DFT results

When a dangling bond on a Si atom back-bonded to two Si atoms and one Ge atom near the interface of nitrided SiO2 with Si0.75Ge0.25(110) pseudomorphically strained to Si (0.6 Å into the Si0.75Ge0.25 from interface 1, total charge 0, reaction: Si• + H2 → Si-H + H) is calculated with r2SCAN+rVV10 (remark: one path at one site in one model; the released atom ends up bonded, not free; the same calculation in HSE06 missed its lab check), the ΔE‡ (forward) is 0.97 eV, the activation energy for the reverse reaction, E_a,r is 0.67 eV and the energy of reaction (final minus initial state) is 0.29 eV.

When near-interfacial V_O in model 2 of an amorphous SiO2/InGaZnO4 bilayer, both layers amorphous (2.3 Å into the amorphous InGaZnO4 from interface 1, total charge +2, reaction: H in the O vacancy + H on a nearby anion → the vacancy + H2) is calculated with HSE (remark: one path at one site in one model; an end point may not be fully relaxed; may include a change elsewhere in the stack; the path dips below its start; the reactants have a lower arrangement; no saddle lies above both ends; not checked against measurements), the ΔE‡ (forward) is 1.13 eV.

We ran RPBE on a threefold-coordinated Ga atom with one dangling bond and three N neighbours, near the interface between SiO2 and the polar faces of Al0.25Ga0.75N (0.6 Å into the Al0.25Ga0.75N from interface 1, the metal face, (0001), of Al0.25Ga0.75N against SiO2, total charge 0, reaction: Ga• + HF → Ga-F + H) (remark: one path at one site in one model; the released atom ends up bonded, not free; an end point may not be fully relaxed; a doubtful saddle; no saddle lies above both ends; more than one step, with one saddle converged; not checked against measurements) and found that its ΔE‡ (forward) is 0.00 eV.

When an ordinary C–C bond in the vicinity of the interface of SiO2 with the polar surfaces of 4H-SiC (model 4) (1.1 Å into the 4H-SiC from interface 1, the Si face, (0001), of 4H-SiC against SiO2, total charge 0, reaction: C-C + H2 → C-H + H-C) is calculated with RPBE (remark: one path at one site in one model; not checked against measurements), the ΔE‡ (forward) is 3.33 eV, the activation energy for the reverse reaction, E_a,r is 3.36 eV and the energy of reaction (final minus initial state) is -0.04 eV.

When a near-interfacial O vacancy in the Al2O3/InP(001) heterostructure (In-terminated substrate) (0.1 Å into the amorphous Al2O3 from interface 1, the upper cation-terminated (001) face of InP against Al2O3, total charge +1, reaction: H in the O vacancy → the vacancy + H on a nearby anion) is calculated with HSE (remark: one path at one site in one model; not checked against measurements), the ΔE‡ (forward) is 1.33 eV.

We ran HSE on a regular Ge-O bond near the interface of GeO2 on Ge(001) (1.4 Å into the amorphous GeO2 from interface 1, total charge 0, reaction: Ge-O + HF → Ge-F + H-O) (remark: one path at one site in one model; may include a change elsewhere in the stack; the reactants have a lower arrangement; not checked against measurements) and found that its ΔE‡ (forward) is 0.59 eV and its energy of reaction (final minus initial state) is -0.04 eV.

We ran HSE on dangling bond on a silicon atom with two Si and one O nearest neighbors, in the vicinity of the interface of the Si(001)/SiO2/HfO2 stack (0.6 Å into the Si from interface 1, the upper (001) face of Si against SiO2, total charge 0, reaction: Si-H → bare Si + H in a nearby bond) (remark: one path at one site in one model; this method missed its lab check) and found that its ΔE‡ (forward) is 3.09 eV.

We ran RPBE on a regular Al-O bond near the interface of Al2O3 on GaN(0001) (1.6 Å into the amorphous Al2O3 from interface 1, the Ga face, (0001), of GaN against Al2O3, total charge 0, reaction: Al-O + H2O → Al-OH + H-O) (remark: one path at one site in one model; the bonds that change differ from those named; a higher saddle may be missing; more than one step, with one saddle converged; not checked against measurements) and found that its ΔE‡ (forward) is 1.24 eV and its activation energy for the reverse reaction, E_a,r is 0.64 eV.

We ran HSE on near-interfacial V_O in an amorphous HfO2/InGa3Zn2O8 bilayer, both layers amorphous (5.5 Å into the amorphous HfO2 from interface 2, total charge +1, reaction: H in the O vacancy → the vacancy + H on a nearby anion) (remark: one path at one site in one model; not checked against measurements) and found that its ΔE‡ (forward) is 2.21 eV, its activation energy for the reverse reaction, E_a,r is 0.25 eV and its energy of reaction (final minus initial state) is 1.96 eV.

When an unsaturated bond on Si coordinated by three O atoms close to where nitrided SiO2 meets the Si(110) surface (6.1 Å into the amorphous SiO2 from interface 1, total charge 0, reaction: Si• + H2 → Si-H + H) is calculated with RPBE (remark: one path at one site in one model; the same calculation in HSE06 missed its lab check), the ΔE‡ (forward) is 0.55 eV, the activation energy for the reverse reaction, E_a,r is 0.02 eV and the energy of reaction (final minus initial state) is 0.53 eV.

We ran r²SCAN on near-interfacial V_O in an amorphous La2O3/SiO2 bilayer, both layers amorphous (0.5 Å into the amorphous La2O3 from interface 1, total charge +2, reaction: H in the O vacancy + H on a nearby anion → the vacancy + H2) (remark: one path at one site in one model; more than one step, with one saddle converged; not checked against measurements) and found that its ΔE‡ (forward) is 3.47 eV.

When non-defect In-O bond near the interface of a-In3GaZn2O8 covered by a-Al2O3 (1.7 Å into the amorphous In3GaZn2O8 from interface 1, total charge 0, reaction: In-O + H2 → In-H + H-O) is calculated with r²SCAN (remark: one path at one site in one model; may include a change elsewhere in the stack; not checked against measurements), the ΔE‡ (forward) is 0.51 eV.

When near-interfacial V_O in an amorphous HfO2/InGaZn4O7 bilayer, both layers amorphous (5.5 Å into the amorphous HfO2 from interface 2, total charge +1, reaction: H in the O vacancy → the vacancy + H on a nearby anion) is calculated with HSE (remark: one path at one site in one model; may include a change elsewhere in the stack; not checked against measurements), the ΔE‡ (forward) is 2.65 eV.

When a Si dangling bond (backed by one Ge, one O and one Si) near the interface of SiO2 on Si0.5Ge0.5(001) strained to Si (0.7 Å into the Si0.5Ge0.5 from interface 2, total charge 0, reaction: Si• + H2O → Si-OH + H) is calculated with LC-ωPBE (remark: one path at one site in one model; the released atom ends up bonded, not free; not checked against measurements), the ΔE‡ (forward) is 0.11 eV, the activation energy for the reverse reaction, E_a,r is 0.93 eV and the energy of reaction (final minus initial state) is -0.82 eV.

We ran HSE on regular network O atom close to the interface of amorphous HfO2 on amorphous In2O3 (3.7 Å into the amorphous In2O3 from interface 1, total charge +1, reaction: O-H → H on another O, sought towards the channel's middle) (remark: one path at one site in one model; not checked against measurements) and found that its ΔE‡ (forward) is 0.14 eV, its activation energy for the reverse reaction, E_a,r is 0.57 eV and its energy of reaction (final minus initial state) is -0.43 eV.

When regular network O atom close to the interface of amorphous HfO2 on amorphous In3GaZn2O8 (1.6 Å into the amorphous In3GaZn2O8 from interface 2, total charge +1, reaction: O-H → H on another O, sought towards the channel's middle) is calculated with HSE (remark: one path at one site in one model; a doubtful saddle; no saddle lies above both ends; the reactants have a lower arrangement; not checked against measurements), the ΔE‡ (forward) is 0.31 eV.